Calculated properties

With r²SCAN, we obtain for Cd substituting for V in rutile VO2 in P42/mnm (1 in 8) (remark: doubtful) a ΔE_sub of 4.39 eV.
With PET-OMat-S (machine-learned potential), we obtain for the point defect P_{S} in Ag2CdSnS4 in I-42m (1-in-16 replacement) a ΔE_sub of 1.30 eV.
With PET-OMat-S (machine-learned potential), we obtain for the point defect Nb_{W} (next to 3 Mo, 4 Ta and 7 W) in Ta2W4Mo in R-3m (1-in-16 replacement) a ΔE_sub of 0.16 eV.
With r²SCAN+rVV10, we obtain for Ti substituting for As in Fr2NaAsBr6 in Fm-3m (1 in 4) (remark: doubtful: the run may have ended in a false, metastable or unconverged electronic or spin state) a ΔE_sub of -3.74 eV.